Calculations on MoOF4 adsorbed on a full inhibitor layer of aniline (bound by aniline → C6H6N* + ½ H2; 4.5 per nm²) on clean TiN (100) facet (1.78 nm² supercell) with transition-state theory on optB88-vdW//r²SCAN+rVV10 (remark: not checked against measurements; the adsorbed precursor is ionized, so this holds only at about one per cell; with estimated vibrations) yield a Arrhenius activation energy of molecular desorption (400 °C) of 0.75 eV, a log10 of the rate constant of molecular desorption in s⁻¹ (250 °C) of 8.7, a log10 of the rate constant of molecular desorption in s⁻¹ (400 °C) of 10.3 and a log10 of the rate constant of molecular desorption in s⁻¹ (550 °C) of 11.3.
Calculations on a tin interstitial defect in CoSi$_2$ (Fm$\bar{3}$m, #225) with PBEsol + defect scattering theory (remark: not checked against measurements; may not be converged with the cell's size) yield a residual resistivity in the dilute limit of 7.73 μΩ cm per at.%.
With PBE0-D3(BJ)//ωB97X-D3(BJ), we obtain for the gas-phase ligand exchange Si(CH3)3(N(CH3)2) + SiH3N(CH3)2 → Si(CH3)2(N(CH3)2)2 + SiH3CH3 (remark: not checked against measurements) a reaction enthalpy at 298 K of -19.7 kJ/mol.
Calculations on nickel-site tantalum in B2 NiAl with PBEsol (remark: not checked against measurements) yield a change in formation energy at a hydrostatic volume change of -1.5% of 197 meV, a change in formation energy at a hydrostatic volume change of +1.5% of -189 meV, a change in formation energy at -2% biaxial strain in the (001) plane of 68 meV, a change in formation energy at +2% biaxial strain in the (001) plane of -276 meV, a change in formation energy at -1% strain under uniaxial stress along [100] of 17 meV and a change in formation energy at +1% strain under uniaxial stress along [100] of -38 meV.
With rev-vdW-DF2, we obtain for SiHF3 adsorbed on W(110) (remark: this method missed its lab check on binding energies; some starts fell apart, so it may be short-lived) a harmonic free energy of adsorption at 10 Pa (200 °C) of 0.88 eV, a harmonic free energy of adsorption at 10 Pa (300 °C) of 1.10 eV and a harmonic free energy of adsorption at 10 Pa (400 °C) of 1.31 eV.
Calculations on a Zn atom (bonded to 4 O at 1.94 to 2.02 Å) in amorphous In-Ga-Zn-O (In:Ga:Zn = 2:1:1) (no defects, quench #6) with r²SCAN with semicore states (remark: such values missed their lab check; a learned potential made the glass) yield a quadrupole coupling C_Q of ⁶⁷Zn of -15.8 MHz.
Calculations on an N vacancy near the interface of SiO2 on GaN(1-100) (3.4 Å into the GaN from interface 2, at a site bonded to 4 Ga) with HSE06 (remark: one site in one model; this method missed its lab check) yield a vertical level above valence band of GaN (charge +1 to 0) of 3.76 eV, a relaxation energy after the vertical transition (charge +1 to 0) of 0.82 eV, a vertical level above valence band of GaN (charge 0 to +1) of 2.08 eV, a relaxation energy after the vertical transition (charge 0 to +1) of 0.86 eV and a mass-weighted displacement ΔQ between the charge states (+1/0) of 4.3 amu^½ Å.
Calculations on gaseous SnH3(SH) (name: trihydrido(sulfanyl)tin) with ωB97M-V//ωB97X-D3(BJ) yield a S 3p share of the orbital emptied by vertical ionization of 90 %, a H 1s share of the orbital emptied by vertical ionization of 8 % and a root-mean-square radius of the orbital emptied by vertical ionization of 1.6 Å.